Calculated properties

| Formula | Symmetry | Theory | Result |
|---|---|---|---|
| ilmenite-type NiMnO3 | R-3 | r2SCAN+U | density ρ 5.67 g cm⁻³; formation energy with respect to competing phases -43 meV/atom |
| Al1 Cu1 F7 Ga1 | Imma | r2SCAN+D4 | density ρ 3.95 g cm⁻³; formation energy with respect to competing phases 112 meV/atom |
| O4 Ti1 W1 | Cmmm | r2SCAN+U | density ρ 7.41 g cm⁻³; formation energy with respect to competing phases 20 meV/atom |
| Pd5 Pt10 Sc1 Zr4 | P4/mmm | revTPSS | density ρ 15.20 g cm⁻³; total DOS at the Fermi energy 0.12 per eV per atom |